First-principles data

PBEsol+D3(BJ) run on C5H6N2O4 [P-1] (remark: doubtful) finished: electron effective mass = 3.44 electron masses
HSE12s+SOC run on SiCl2F3At [Cmce], at 0.5 GPa finished: calculated band gap = 3.13 eV
r2SCAN run on RhZn7 [Fm-3m] (remark: doubtful) finished: density of states within about 0.2 eV of the Fermi level = 0.307 states/eV per atom
r2SCAN run on Mn3IrRhSe8 [Cm], at 4 GPa (remark: not the ground state; doubtful: this method may have relaxed the cell to another structure than the given one) finished: density of states within about 0.4 eV of the Fermi level = 0.297 states/eV per atom, spin polarisation near the Fermi level = 54.38 %, largest spin moment on one atom = 4.322 μB